Computed values

[SCAN] tetragonal PbSnSeTe (space group P4/mmm), +1.5% biaxial strain in the (001) plane: volume = 31.7 Å³/atom
[WC] TiSiO4 (space group P2), +3% shear strain between [100] and [001]: calculated smallest direct gap = 4.007 eV
[DFT (LDA)] monoclinic YGaAl2N4 (space group C2/m): calculated smallest direct gap = 1.914 eV
[optB88-vdW] low-temperature Li3AsO4, +2.4% uniaxial strain along [001], other dimensions held: hole mass (harmonic mean over directions) = 3.011 m_e
[DFT-PBE] hexagonal SiSn (space group P63mc): lowest optical phonon at the zone centre (negative if imaginary) = 47.65 cm⁻¹
[PET-MAD-S 1.6 (machine-learned potential)] trigonal Ti3Nb3Al2C4 (space group P3m1): shear modulus (Hill average) = 134.0 GPa, Young's modulus (Hill average) = 322.1 GPa, elastic constant C11 = 359.8 GPa, elastic constant C12 = 94.85 GPa, elastic constant C13 = 103.9 GPa, elastic constant C33 = 299.6 GPa
[DFT-PBE] B2 TiNi (space group Pm-3m), at 9 GPa: density of states within about 0.2 eV of the Fermi level = 1.308 states/eV per atom, mean Fermi velocity = 3.612 10⁵ m/s
[PET-MAD-S 1.6 (machine-learned potential)] monoclinic AgBiPI (space group Pm), at 1.5 GPa: volume = 26.7 Å³/atom
[DFT-PBE] spinel TiS2, at 4 GPa: lattice constant a = 9.586 Å, density = 3.377 g/cm³, mean distance to the nearest neighbour = 2.410 Å, shortest distance from S to its first shell of neighbours = 2.410 Å, longest distance from S to its first shell of neighbours = 2.410 Å, change in volume = -6.952 %; vs experiment: TiS2 (P-3m1) at ambient pressure: density 3.28 g/cm³
[LAK] hexagonal GaN (space group P63/mmc): energy relative to the wurtzite structure = 660.6 meV/atom
[PBE0@PBE] orthorhombic Sn3SiO8 (space group Cmmm), +2% biaxial strain in the (100) plane: calculated smallest direct gap = 3.207 eV
[DFT-PBEsol] cubic Ba2YPaO6 (space group Fm-3m), at 10 GPa (remark: doubtful): mean electron effective mass = 5.86 m_e
[DFT-r2SCAN] CaGa2P2 (space group P63/mmc): volume = 21.0 Å³/atom
[PET-OMAD-S (machine-learned potential)] tetragonal ScBN2 (space group P4/mmm): volume = 9.1 Å³/atom
[DFT (LDA)] monoclinic AgCu5Sn2 (space group Pm), -1.5% uniaxial strain along [100]: lattice constant a = 4.756 Å, lattice constant b = 4.301 Å, lattice constant c = 5.520 Å, density = 9.751 g/cm³, mean distance to the nearest neighbour = 2.600 Å, shortest distance from Ag to its first shell of neighbours = 2.623 Å
[GFN1-xTB (tight binding)] Ti3GeO8 (space group Cm), +3% biaxial strain in the (100) plane, other dimensions held (remark: doubtful: it relaxed to a cell whose proportions differ from the given one's by over 8%): mean electron effective mass = 2.01 m_e
[DFT (LDA)] tetragonal V2MnRu (space group P4/mmm), on the lattice of V2MnCo: density of states within about 0.2 eV of the Fermi level = 0.724 states/eV per atom, mean Fermi velocity = 3.336 10⁵ m/s
[DFT-PBEsol] monoclinic PdNiGeSi (space group Pm): density of states within about 0.2 eV of the Fermi level = 0.297 states/eV per atom
[SevenNet-0 (machine-learned potential)] tetragonal Sr2HfZrO6 (space group P4/mmm): volume = 14.5 Å³/atom
[optB88-vdW] trigonal Sn4Se5S3 (space group P3m1): hole mass (harmonic mean over directions) = 0.769 m_e
[GLLB-SC] HfZrSe4, 2D slab, +1.2% uniaxial strain in its plane, at right angles to a shortest lattice vector (remark: doubtful): mean electron effective mass = 0.35 m_e
[PET-MAD-S 1.6+D3(BJ) (machine-learned potential)] AgBiF4 (space group R-3m): lowest optical phonon at the zone centre (negative if imaginary) = 51.02 cm⁻¹
[DFT-PBE] hexagonal Cs3HBr2 (space group P-6m2): volume = 45.3 Å³/atom
[DFT-PBEsol] olivine LiMnPO4 (remark: not the ground state): net magnetic moment = 0.71 μB/atom